First-principles data

With optB88-vdW//r²SCAN+rVV10, we obtain for the reaction PH3 → PH2* + H* on bare Si0.5Ge0.5(100) in the p(2×2) buckled-dimer reconstruction (A = 1.22 nm² per cell) (remark: r2SCAN+rVV10 missed its lab check on barriers; a lower path may exist; one random arrangement of the alloy) an activation energy E_a referenced to the adsorbed state of 0.55 eV and an E_TS relative to the separated reactants of -0.52 eV.
Calculations on the etch step (*Si)GeH2(OH) + HF(g) → *SiH + GeH2F(OH)(g) (HF breaking the last Ge-Si back bond) on Si(111) whose top-layer Si atoms each carry one H (surface area of 1.15 nm² per cell) with RPBE//r²SCAN+rVV10 (remark: r2SCAN+rVV10 missed its lab check on barriers) yield an activation energy E_a, referenced to the adsorbed state of 1.94 eV, a transition state energy with respect to the separated reactants of 1.65 eV and a reverse activation barrier relative to the adsorbed products of 1.97 eV.
With HSE06-D3(BJ)//r²SCAN+rVV10, we obtain for the etch step (*O)SiF3 + HF(g) + H2O(g) → *OH + H2O(g) + SiF4(g) (HF breaking the last Si-O back bond, with H2O as the proton's relay; once the site has reacted with 2 HF) on α-cristobalite SiO2(101) with a surface F concentration of 4.9 × 10¹⁴ atoms/cm² (simulation cell of 1.63 nm²) (remark: r2SCAN+rVV10 missed its lab check on barriers; a higher saddle may lie on the way; the saddle covers only a later part of the step) a forward barrier from the adsorbed state of 0.80 eV, a TS energy relative to isolated reactants of -0.22 eV and an overall reaction barrier, taken as the greatest climb from any state to a later one on the energy profile including desorption of 0.92 eV.
Calculations on the reaction F* + RuO4 → RuO4F* (bound by one of its O in the place of that F) on a-Al2O3 with 7.2 F/nm² (A = 1.11 nm² per cell) with HSE06-D3(BJ)//r²SCAN+rVV10 (remark: r2SCAN+rVV10 missed its lab check on barriers; one patch of a glass that a learned potential made; the slab has a lower form) yield an activation energy E_a referenced to the adsorbed state of 1.10 eV and an E_TS relative to the separated reactants of 0.19 eV.